First-principles data

* (101)-oriented alpha-cristobalite SiO2 with a silanol number of 4.9 OH/nm2 (all single silanols), reaction O-SiI3* + NH3 → O-SiI2(NH2)* + HI (co-reactant's ligand exchange; following O-H* + SiI4 → O-SiI3* + HI; the grafted Si is bonded to one O of the surface), 1.63 nm² cell: transition-state theory on HSE06-D3(BJ)//r2SCAN+rVV10 (remark: r2SCAN+rVV10 missed its lab check on barriers) log10 of the reaction rate per free site (s⁻¹) from the gas phase at 1 Torr and 100 °C 2.7, log10 of the reaction rate per free site (s⁻¹) from the gas phase at 1 Torr and 200 °C 2.8, log10 of the reaction rate per free site (s⁻¹) from the gas phase at 1 Torr and 300 °C 2.8, log10 of the reaction rate per free site (s⁻¹) from the gas phase at 1 Torr and 400 °C 2.9, log10(k/s⁻¹) from the adsorbed state at 100 °C 5.6, log10(k/s⁻¹) from the adsorbed state at 200 °C 7.5
* Si(100)(2×1) with two H atoms per dimer (one on each Si), etch step H2O2(g) → H2O (near the surface, with no covalent bond to it) + O (on a further Si and a further Si), with the surface's Si-Si parted (the first reaction of H2O2 near the Si-Si dimer bond of (*Si)2(*SiH)SiH; biaxially strained by -2%), 1.14 nm² cell: transition-state theory on r2SCAN+rVV10 (remark: this method missed its lab check on barriers; another bond may react more easily) log10 of the reaction rate per free site in s⁻¹ from the gas phase at 1 Torr and 25 °C -6.7, log10 of the reaction rate per free site in s⁻¹ from the gas phase at 1 Torr and 250 °C -2.9, log10 of the reaction rate per free site in s⁻¹ from the gas phase at 1 Torr and 600 °C -0.7, log10(k/s⁻¹) for barrier crossing from the adsorbed state at 25 °C -0.8, log10(k/s⁻¹) for barrier crossing from the adsorbed state at 250 °C 4.3, log10(k/s⁻¹) for barrier crossing from the adsorbed state at 600 °C 7.1
* Cl-covered Ge(001)-2×1, reaction Si2H6(g) + Cl* → SiH3* + SiH3Cl(g) (exchange with a surface group; the two bonds swap partners) at a surface Ge atom, 2.56 nm² cell: transition-state theory on RPBE//r2SCAN+rVV10 (remark: not checked against measurements) log10 of the reaction rate per free site in s⁻¹ from the gas at 1 Torr and 300 °C -23.4, log10 of the reaction rate per free site in s⁻¹ from the gas at 1 Torr and 400 °C -19.6, log10 of the reaction rate per free site in s⁻¹ from the gas at 1 Torr and 500 °C -16.9